First-principles data

| Crystal | Symmetry | System | Functional | Result |
|---|---|---|---|---|
| α-Ta5Si3 | I4/mcm | -0.5% biaxial strain in the (001) plane | GGA-PBE | density of electronic states g(E) within roughly 0.4 eV on either side of the Fermi level 0.352 states/eV per atom |
| rhombohedral GeSi3 | R3m, no. 160 | biaxial ε∥ = -2%, (0001) plane | HSE03 | calculated band gap 0.73 eV |
| rhombohedral tristrontium tellurate | R-3, no. 148 | - | GGA-PBEsol | calculated density 5.436 g cm⁻³; mean nearest-neighbor separation 2.099 angstrom; a-axis length 6.030 angstrom; c-axis lattice parameter 14.16 angstrom; mean Sr-site bond distance (CN = 6) 2.544 angstrom |
| D03-ordered triiron aluminide | - | 5 GPa | GGA-PBEsol | V/N 11.1 Å^3/atom |
| tetragonal SbOCl3 | P4_2/mnm, no. 136 | 1.5 GPa | r2SCAN+rVV10 | orientationally averaged effective hole mass (harmonic average) 2.149 m_e |
| Co2CuNi | Cmmm | - | revTPSS | density of electronic states g(E) within roughly 0.2 eV on either side of the Fermi level 0.982 states/eV per atom; average Fermi velocity 2.901 10⁵ m/s; spin polarization ratio near the Fermi energy -67.78 %; largest single-site spin moment (m_max) 1.694 Bohr magnetons |
| tetragonal lead copper oxide (PbCuO2) | P4/mmm, no. 123 | - | GGA-PBEsol | calculated band gap 0.00 eV |
| trigonal niobium vanadium carbide (NbVC) | P3m1, no. 156 | (11-20)-plane biaxial strain: +4.5%, cell clamped out of plane | vdW-DF-cx | density of electronic states g(E) within roughly 0.2 eV on either side of the Fermi level 0.557 states/eV per atom; strain-induced change in total energy 76.34 meV per atom; average in-plane stress (tensile positive) 19.62 GPa |